HfZrO4 (space group Pc), H interstitial defect adjacent to Hf-site Sc, spin magnetic moments of 1 and 0 μB in charge states +1 and 0, respectively, metastable in charge state +1 | HISS (remark: such values missed their lab check) | vertical PL energy, conduction band electron captured by the defect at q = +1 4.03 eV
monoclinic HfO2 (space group P21/c), H interstitial defect adjacent to an O monovacancy, at the O site with 4 Hf neighbors (average distance 2.20 Å), spin moment 1 μB in the 0 charge state and 0 μB in the -1 charge state, with the 0 charge state in a metastable structure | HSE06 (remark: one charge is never the lowest (negative U); the host also self-traps holes; such energies were too low in their lab check) | vertical optical emission energy, defect to valence band, charge -1 before capture 3.15 eV
monoclinic ZrO2 (space group P21/c), Se on O's site, on the O site with 3 Zr neighbours at a mean 2.09 Å, net spin 0 μB at charge +4 and 1 μB at charge +3, in a metastable form at charge +4 | HSE06 (remark: it has rearranged away from the named sites; one charge is never the lowest (negative U); the host also self-traps holes; such energies were too low in their lab check) | vertical optical emission energy, defect to valence band, charge +3 before capture 0.08 eV | E_opt (vertical), hole photoionization to the valence band from charge +4 3.69 eV
rutile (TiO2), Ti-site Mo, spin magnetic moments of 2 and 3 μB in charge states 0 and -1, respectively, metastable in charge state 0 | HSE06 (remark: depends on the cell's size; the host also self-traps holes; such energies were too low in their lab check) | vertical optical emission energy, defect to valence band, charge -1 before capture 2.02 eV
β-Ga2O3 (space group C2/m), Zr on Ga's site next to a vacancy of O, on the Ga site with 6 O neighbours at a mean 2.00 Å and the O site with 3 Ga neighbours at a mean 1.87 Å, net spin 0 μB at charge +1 and 1 μB at charge 0 | HISS (remark: the pair isn't bound at some charges; the host also self-traps holes; such values missed their lab check) | vertical optical emission energy, defect to valence band, charge 0 before capture 3.50 eV
alpha-Al2O3 (space group R-3c), Ga on Al's site next to interstitial H, net spin 1 μB at charge 0 and 0 μB at charge -1 | HSE06 (remark: one charge is never the lowest (negative U); such energies were too low in their lab check) | vertical PL energy, conduction band electron captured by the defect at q = 0 1.31 eV | vertical photoionisation energy for electron release from charge state -1 5.68 eV | vertical optical emission energy, defect to valence band, charge -1 before capture 2.43 eV | E_opt (vertical), hole photoionization to the valence band from charge 0 6.80 eV
c-In2O3, In-site Ir, 6-coordinate In site, mean In–O bond length 2.18 Å, spin-only moments 3 μB (charge +3) and 2 μB (charge +2) | HSE06 (remark: such energies were too low in their lab check) | vertical PL energy, conduction band electron captured by the defect at q = +3 1.57 eV
4H-SiC, C monovacancy adjacent to Si-site P, Si at the h site, C at the k site, total moment 0 μB for q = +3 and 1 μB for q = +2, metastable geometry for q = +2 | HSE06 (remark: the pair isn't bound at some charges; such energies were too low in their lab check) | vertical PL energy, conduction band electron captured by the defect at q = +3 1.96 eV | vertical photoionisation energy for electron release from charge state +2 3.01 eV | vertical optical emission energy, defect to valence band, charge +2 before capture 0.13 eV | E_opt (vertical), hole photoionization to the valence band from charge +3 1.18 eV
C (space group Fd-3m), substitutional Pt, spin magnetic moments of 0 and 1 μB in charge states +2 and +1, respectively | r²SCAN (remark: such energies were too low in their lab check) | vertical PL energy, conduction band electron captured by the defect at q = +2 3.29 eV | vertical photoionisation energy for electron release from charge state +1 3.78 eV | vertical optical emission energy, defect to valence band, charge +1 before capture 0.58 eV | E_opt (vertical), hole photoionization to the valence band from charge +2 1.06 eV
wurtzite AlN (space group P63mc), N self-interstitial, spin magnetic moments of 2 and 1 μB in charge states +1 and 0, respectively | r²SCAN (remark: such energies were too low in their lab check) | vertical PL energy, conduction band electron captured by the defect at q = +1 2.03 eV | vertical photoionisation energy for electron release from charge state 0 4.43 eV | vertical optical emission energy, defect to valence band, charge 0 before capture 0.48 eV | E_opt (vertical), hole photoionization to the valence band from charge +1 2.87 eV
α-quartz SiO2, Si monovacancy adjacent to Si-site P, spin magnetic moments of 1 and 0 μB in charge states 0 and -1, respectively, metastable in charge state -1 | r²SCAN (remark: such energies were too low in their lab check) | vertical PL energy, conduction band electron captured by the defect at q = 0 0.93 eV | vertical photoionisation energy for electron release from charge state -1 5.64 eV | vertical optical emission energy, defect to valence band, charge -1 before capture 0.97 eV | E_opt (vertical), hole photoionization to the valence band from charge 0 5.67 eV